Formula; Case; Functional; Remark; Result
magnesium- and tungsten-codoped Hf0.5Zr0.5O2, space group Pbcn (No. 60), cation-site fractions 3.12% Mg and 3.12% W; no applied stress, one SQS realization with cell contents Hf15Zr15MgWO64; r2SCAN+rVV10; not checked against measurements; relative energy (polar Pca2_1 phase = 0) 66.3 meV per formula unit
4H-SiC; gold at the silicon position, 4H polytype, charge -1, spin 1, on the hexagonal site of Si, about Cs symmetry, nucleus: Si with 4 C at 1.81 to 1.90 Å, 3.06 Å from the atom with the most spin, mean of 3 alike; DD-PBE0 on HSE06 geometries; "the ground state is unsure; the isotropic part lacks core polarization"; "isotropic ²⁹Si hyperfine parameter A_iso -7.24 MHz; axial component b of the ²⁹Si hyperfine tensor (A∥ = a + 2b) -0.67 MHz"
Zn2SiO4 (amorphous); reaction Si-O + NH3 → Si-NH2 + H-O of one molecule with one Si-O bond, minimum encountered when sampling such bonds; PBE0-D3(BJ) on r2SCAN+rVV10 geometries; "barely checked against measurements; a learned potential made the glass; probably about 0.2 eV too low, to judge by coupled cluster on molecules; the search is unsure in glasses with a metal; includes a lasting rearrangement of the glass"; energy of the transition state with respect to the separated reactants (free molecule and glass) 0.23 eV
InP; tungsten at the indium position, neutral charge state, 1 unpaired electron, defect concentration 1 × 10²⁰ cm⁻³; HSE06 (partly with r2SCAN force constants) + T-matrix and Boltzmann transport; "the same calculation in r2SCAN missed its lab check; leaves out scattering by the defect's spin or reorientation; from a small supercell, whose images affect the defect strongly"; "lattice thermal conductivity at 300 K with defect scattering from the mass difference only 37.3 W m-1 K-1; lattice thermal conductivity at 300 K with defect scattering from force-constant changes only 34.1 W m-1 K-1"